Calculated properties

[PBEsol ΔSCF on r2SCAN geometries] β-Si3N4 (P63/m), P on Si's site next to a vacancy of N, charge 0, on the N site with 3 Si at 1.73 to 1.74 Å, atom: P with 3 N at 1.71 to 1.72 Å, part of the defect (remark: such values missed their lab check, which had only other elements): P 2p core-level binding energy shift relative to substitutional P on the Si site in charge state +1 = -2.68 eV
[HSE06 ΔSCF on r2SCAN geometries] zinc blende InP (F-43m), N-for-P substitution, charge 0, atom: P with 4 In at 2.55 to 2.59 Å, 4.1 Å from the defect (remark: such values missed their lab check, which had only other elements; one k-point can split like atoms by about 0.3 eV): change in phosphorus 2p binding energy from its perfect-crystal value = -0.01 eV
[HSE06 ΔSCF on r2SCAN geometries] zinc-blende GaP (F-43m), Cl on P's site, charge +2, atom: P with 4 Ga at 2.31 to 2.39 Å, 3.9 Å from the defect (remark: such values missed their lab check, which had only other elements): change in phosphorus 2p binding energy from its perfect-crystal value = 0.68 eV
[r2SCAN ΔSCF] alpha-quartz SiO2 (P3221), complex formed by a P-for-Si substitution and a Ge-for-Si substitution, charge +1, atom: P with 4 O at 1.53 to 1.54 Å, part of the defect (remark: such values missed their lab check, which had only other elements): P 2p core-level binding energy shift relative to substitutional P on the Si site in charge state +1 = -0.16 eV, initial-state contribution to the P 2p core-level shift relative to substitutional P on the Si site in charge state +1 = -0.11 eV, final-state contribution to the P 2p core-level shift relative to P on the Si site in charge state +1 = -0.05 eV